{"formula": "GaCr2TiC2", "sg": "P6_3/mmc, No. 194", "xc": "r2SCAN", "volume per atom [A^3/atom]": 11.3}
{"formula": "HgAu2Cs2", "sg": "I4/mmm, No. 139", "xc": "r2SCAN", "volume per atom [A^3/atom]": 47.0}
{"formula": "BaMnTaN3", "sg": "C2/c", "xc": "r2SCAN", "volume per atom [A^3/atom]": 14.7}
{"formula": "CaNaP", "sg": "P4/nmm, No. 129", "xc": "r2SCAN", "volume per atom [A^3/atom]": 22.9}
{"formula": "VTi2Mg3N6", "sg": "C2/m, No. 12", "xc": "r2SCAN", "volume per atom [A^3/atom]": 9.6}
{"formula": "Fe3CoK3O8", "sg": "P1, No. 1", "xc": "HSE06", "volume per atom [A^3/atom]": 17.0}
{"formula": "Pt2Ga2Te5", "sg": "P-3m1", "case": "no spin", "xc": "r²SCAN+rVV10", "volume per atom [A^3/atom]": 26.8}
{"formula": "AuTi3Sb5", "sg": "P2_1/m, No. 11", "xc": "r²SCAN+rVV10", "volume per atom [A^3/atom]": 21.1}
{"formula": "Mn2SiO5", "sg": "I4_1/a, No. 88", "xc": "r²SCAN+U", "volume per atom [A^3/atom]": 11.1}
{"formula": "AlSnTaO6", "sg": "P321", "xc": "r²SCAN+rVV10", "volume per atom [A^3/atom]": 10.6}
{"formula": "ZnGa2SiN4", "sg": "Pc", "xc": "r2SCAN", "volume per atom [A^3/atom]": 10.8}
{"formula": "YCF7", "sg": "P21", "xc": "r²SCAN+rVV10", "volume per atom [A^3/atom]": 13.1}
{"formula": "HfAl2Te5", "sg": "P-1, No. 2", "xc": "r²SCAN+rVV10", "volume per atom [A^3/atom]": 34.0}
{"formula": "V2Sc3MgLiN6", "sg": "R3m, No. 160", "xc": "r2SCAN", "volume per atom [A^3/atom]": 10.2}
{"formula": "Pb4Cs4B4Se13", "sg": "P1, No. 1", "case": "without spin polarization", "xc": "r²SCAN+rVV10", "volume per atom [A^3/atom]": 32.3}
{"formula": "VCo8Al7", "sg": "Pm-3m", "xc": "r2SCAN", "volume per atom [A^3/atom]": 11.5}